| Formula | Case | Functional | Result |
|---|---|---|---|
| the first intermediate in the aqueous cleavage of the Si-C bond of SiF3-CH=CH2 (a cluster model of a low-k film, as made or after a plasma) by OH⁻ | 3 further explicit waters, etchant at 1 mol/L, associative path; at this point: adduct | B3LYP-D4/C-PCM | Si-C distance (bond to the leaving group) 1.872 Å; Si-O distance (new bond) 1.689 Å; angle between the new bond and the bond to the leaving group 125 degrees |
| first transition state in the aqueous cleavage of the Si-C bond of Si(CH3)(OH)2-CH3 (a cluster model of a low-k organosilicate) by water | 3 further explicit waters, in pure water, dissociative path; at this point: Si-C breaks and 3 H transfers | B3LYP-D4/C-PCM | Si-C distance (bond to the leaving group) 2.047 Å; magnitude of the imaginary frequency 1224 cm-1 |
| first intermediate in the aqueous oxidation of the Si-C bond of Si(OH)F2-CH2SiH3 (a cluster model of SiC or SiCO) by peracetic acid | 3 further explicit waters, etchant at 1 mol/L, multistep oxidation; at this point: adduct | B3LYP-D4/C-PCM | Si-C distance (bond to the leaving group) 1.870 Å |
| the gas-phase ligand exchange SiHCl3 + Ga(CH3)3 → SiCl3CH3 + GaH(CH3)2 | - | ωB97X-D3(BJ) | Si-C distance (new bond in the first product) 1.84 Å; Si-C Mayer bond order (new bond in the first product) 1.18; Hirshfeld charge on the Si in the first product 0.36 e; Ga-H distance (new bond in the second product) 1.58 Å; Ga-H Mayer bond order (new bond in the second product) 0.94; Hirshfeld charge on the Ga in the second product 0.47 e |
| gas-phase protolysis Si(CH3)(N(CH3)2)(OCH3)2 + CH3OH → Si(N(CH3)2)(OCH3)3 + CH4 | - | ωB97X-D3(BJ) | Si-C distance (reacting bond in the first reactant) 1.86 Å; Si-C Mayer bond order (reacting bond in the first reactant) 1.18; Hirshfeld charge on the Si in the first reactant 0.49 e; H-O distance (reacting bond in the second reactant) 0.96 Å; H-O Mayer bond order (reacting bond in the second reactant) 0.98 |
| transition state of the gas-phase reaction Ru(cyclo[CHCHCHCHN])(EtCp) + SiH(OSiH3)3 → RuH(cyclo[CHCHCHCHN]) + Si(OSiH3)3(cyclo[C(CH2CH3)CHCHCHCH]) | singlet path, step 1 of 2; second reactant: a molecular model of a hydride; surface modeled: silica | ωB97X-D3(BJ) | Si-C distance (bond that the reaction forms) 3.79 Å; Si-C Mayer bond order (bond that the reaction forms) 0.00 |
| intermediate in the aqueous cleavage of the Si-C bond of SiF3-CH2SiH3 (a cluster model of SiC or SiCO) by water (helped by NH3) | 3 further explicit waters, etchant at 1 mol/L, associative path; at this point: adduct | B3LYP-D4/C-PCM | Si-C distance (bond to the leaving group) 1.865 Å; Si-O distance (new bond) 1.684 Å; angle between the new bond and the bond to the leaving group 123 degrees |
| the transition state of the gas-phase ligand exchange Co(CH2CHCH2)(CO)3 + SiH(CH3)3 → CoH(CO)3 + Si(CH2CHCH2)(CH3)3 | singlet path | ωB97X-D3(BJ) | Si-C distance (forming bond) 2.16 Å; Si-C Mayer bond order (forming bond) 0.59 |
| gas-phase ligand exchange between SiHCl3 and In(CH3)3 to form SiCl3CH3 and InH(CH3)2 | - | ωB97X-D3(BJ) | Si-C distance (new bond in the first product) 1.84 Å; Si-C Mayer bond order (new bond in the first product) 1.18; Hirshfeld charge on the Si in the first product 0.36 e; In-H distance (new bond in the second product) 1.74 Å; In-H Mayer bond order (new bond in the second product) 0.93; Hirshfeld charge on the In in the second product 0.55 e |
| first transition state in the aqueous cleavage of the Si-C bond of Si(OH)2F-CH2SiH3 (a cluster model of SiC or SiCO) by H3PO4 | 3 further explicit waters, etchant at 1 mol/L, associative path; at this point: Si-O forms | B3LYP-D4/C-PCM | Si-C distance (bond to the leaving group) 1.855 Å; magnitude of the imaginary frequency 72 cm-1; Si-O distance (forming bond) 2.190 Å; angle between the forming bond and the bond to the leaving group 84 degrees |
| first transition state in the aqueous cleavage of the Si-C bond of SiF3-CH2CH2SiH3 (a cluster model of SiC or SiCO) by acid hydrolysis with H3O⁺ | 3 further explicit waters, etchant at 1 mol/L, associative path; at this point: Si-O forms | B3LYP-D4/C-PCM | Si-C distance (bond to the leaving group) 1.849 Å; magnitude of the imaginary frequency 120 cm-1; Si-O distance (forming bond) 2.216 Å; angle between the forming bond and the bond to the leaving group 86 degrees |